Computed values

gaseous PdBr, name: palladium monobromide / ωB97X-D3(BJ) / palladium–bromine distance 2.367 Å
amorphous InGaZnO4 (cooled at 3 K/ps), Zn atom (bonded to 4 O; to 5 O without the defect; 2.50 Å from the defect) at an O vacancy holding one H (charge +1; as H on metal; the missing O was bonded to 1 In, 1 Ga and 2 Zn; nearest metals Ga at 1.9 Å, Zn at 2.1 Å, Zn at 2.5 Å, In at 2.6 Å and Ga at 3.5 Å) / HSE06 on r²SCAN geometries (remark: such values missed their lab check; a learned potential made the glass) / ⁶⁷Zn quadrupolar coupling constant C_Q -30.5 MHz
MoCl2* → MoCl* + Cl* on Mo(110) / r²SCAN+rVV10//rev-vdW-DF2 (remark: the same calculation in rev-vdW-DF2 missed its lab check) / activation energy from the adsorbed reactant 0.35 eV
Ta atom at the [1-100]-axis symmetric tilt grain boundary on the (11-23) plane of hcp Ru, 1 solute atom per 0.83 nm² / RPBE (remark: the same calculation in r2SCAN missed its lab check) / ΔE_seg for the most stable segregation site, bulk Ru substitutional reference (negative = attractive) -0.80 eV
amorphous In-Ga oxide (In:Ga = 1:1), O atom (neighbours Ga at 1.83 Å (which has 5 O), In at 2.05 Å (5 O), In at 2.12 Å (5 O)), defect-free, quenched sample 4, 1 eV broadening, energy scale calibrated to ZnO's measured peak / r²SCAN with a full core hole (remark: such values missed their lab check; a learned potential made the glass) / oxygen K-edge XAS onset (0.25 Mb cross-section threshold) 532.06 eV / intensity-weighted mean energy of the O K-edge absorption (528–548 eV) 538.51 eV / O K-edge NEXAFS peak position (1st of 2) 534.2 eV / absorption peak position E_peak at the O K edge (peak 2 of 2) 537.7 eV
amorphous Si3N4 with 4.3 NH2 and 4.3 NH per nm², reaction N-H* + HfCl4 → N-HfCl3* + HCl at a full inhibitor layer of butanoic acid (bound by nPrCOOH + NH2* → C4H7O2* + NH3; 4.3 per nm²), 1.16 nm² cell / rev-vdW-DF2//r²SCAN+rVV10 (remark: not checked against measurements; from a constrained structure, not a true saddle; its edge-sharing tetrahedra may be unusually reactive; one patch of a glass that a learned potential made; the slab has a lower form; the true top may be higher) / ΔE‡ relative to the separated reactants 0.50 eV / transition-state energy relative to the adsorbed state 1.38 eV / TS energy on the inhibited surface relative to that on the uninhibited surface, each at its best site 1.57 eV
loss of CH2CCH2* from Ir(CH2CCH2)* to leave Ir* on the Si-terminated (011) facet of IrSi (axes chosen so that b < a < c) / r²SCAN+rVV10//rev-vdW-DF2 (remark: this method puts whole depositions too far uphill) / ΔE_rxn (species adsorbed separately) 0.51 eV
clean TiN(100) versus amorphous SiO2 with a surface OH density of 4.1 per nm², initial uptake of RuO4 after the inhibitor (dimethylamino)trimethylsilane (100 Pa; a layer with a one-molecule gap in each cell wherever it stays), precursor pressure of 10 Pa / transition-state theory on r²SCAN+rVV10 (no better than guessing on published processes) (remark: this method missed its lab check on sticking probabilities; first steps on ideal surfaces, not a film's selectivity; one patch of a glass that a learned potential made; the slab has a lower form; this approach missed its lab check on selectivity; uptake on SiO2 may be too high; uptake on TiN(100) may be too high) / log10 of the uptake rate ratio, TiN(100) versus SiO2, 150 °C 13.8 / log10 of the uptake rate ratio, TiN(100) versus SiO2, 250 °C 11.9
wurtzite AlN doped with B (25% of all cation sites), with the dopants filling adjacent c-planes in sequence, Al36B12N48 cell relaxed to zero stress, spatially uniform P reversal passing through the layered hexagonal configuration / HSE06 on r²SCAN+rVV10 geometries (remark: not checked against measurements) / ferroelectric switching barrier 561.9 meV per formula unit
Al-Ta co-doped m-HfO2 (P21/c), 12.5 cat% Al and 12.5 cat% Ta, 0 GPa, Hf24Al4Ta4O64 quasirandom supercell, single configuration / HSE06 hybrid DFT (remark: not checked against measurements) / shortest edge length of the pseudo-cubic unit cell 5.061 Å / median of the three pseudocubic lattice parameters 5.070 Å / longest pseudocubic lattice constant 5.291 Å
cleavage of the Si–N bond of the silicon nitride cluster model Si(NH2)3-NHSi(NH2)3 by HF in aqueous solution, 3 additional explicit water molecules, 1 M etchant, associative mechanism / ωB97M-V/C-PCM//B3LYP-D4 (remark: this method missed its lab check) / ΔG of the reactant complex vs. separated reactants (25 °C) -2.3 kJ mol⁻¹ / ΔG_TS1 relative to the sum of the isolated reactants (Si–F bond making, T = 25 °C) 25.6 kJ mol⁻¹ / free-energy difference at 25 °C (first intermediate, an adduct, minus separated reactants) -36.1 kJ mol⁻¹ / second-intermediate free energy referenced to the free reactants (adduct, 25 °C) 7.8 kJ mol⁻¹ / Gibbs free energy of TS3 (H transfer) relative to the separated reactants at 25 °C 23.4 kJ mol⁻¹ / Gibbs free energy of the third intermediate (adduct) relative to the separated reactants at 25 °C -10.7 kJ mol⁻¹
a free-standing (100) film of 5 cation layers cut from monoclinic (P21/c) HfO2, bare / HSE06 on r²SCAN+rVV10 geometries (remark: not checked against measurements) / E_surf (mean of both faces) 2.0 J/m2 / E − E(bulk monoclinic P21/c) 691.8 meV per cation / absolute vacuum-level difference between the two surfaces 0.28 eV
the reaction Ti(N(CH3)2)2* → Ti(CH3NCH2)(N(CH3)2)* + H* on N/Ti-terminated TiN(100) / RPBE//rev-vdW-DF2 (remark: the barrier may be too low, as DFT didn't follow the whole path; the top lies below the separated reactants or products) / activation energy from the adsorbed reactant 0.43 eV
near-interface oxygen vacancy in a-HfO2/a-In3GaZn2O8, 5.0 Å from interface 1 in a-In3GaZn2O8, coordinated by 3 Ga and 1 Zn, E_F at the a-In3GaZn2O8 VBM, chemical potential referenced to O2 molecules / HISS (remark: one site in one model; the defect moves or rebonds away from this site; a lower structure may be missing; not checked against measurements) / E^f (q = +2) -3.21 eV
[Zr(OH)4(H2O)2] in aqueous solution, octahedrally coordinated, singlet spin state / ωB97M-V/SMD//B3LYP-D4 with 12 explicit outer waters / ⟨Σq_IAO⟩ of the outer waters 0.02 e
amorphous In-Zn-O with In:Zn = 1:5, O atom (bonded to 1 In and 3 Zn; 2.81 Å from the defect) (the lower in coupling of 2 such) at an O vacancy holding one H (charge -1; as H on metal; the missing O was bonded to 1 In and 3 Zn; nearest metals Zn at 1.8 Å, Zn at 2.2 Å, In at 2.3 Å, Zn at 2.5 Å and Zn at 3.1 Å) / HSE06 on r²SCAN geometries (remark: such values missed their lab check; a learned potential made the glass; it may ionize in a larger cell; metals trap two of the electrons, and in HSE06 such forms are almost never as stable as charge +1; the sign means little, as η is near 1) / NQCC C_Q for ¹⁷O -3.53 MHz